| crystal | space group | theory | result |
|---|---|---|---|
| CoNiPd2 | P-6m2 | DFT (PBEsol) | density 10.74 g/cm³; mean NN distance 2.586 angstrom; unit-cell parameter a 2.655 angstrom; c lattice constant 16.74 angstrom; average distance from the Pd site to its 12 nearest neighbors 2.624 angstrom |
| Rh8Cu | I4/mmm | hybrid DFT (HSE06) | cell volume per atom 13.4 A^3/atom |
| SrBi2Se6 | P-31m | SevenNet-0 (machine-learned potential) | cell volume per atom 32.7 A^3/atom |
| Rb2TeCl4Br2 | I4/mmm | DFT (r2SCAN) | cell volume per atom 32.1 A^3/atom |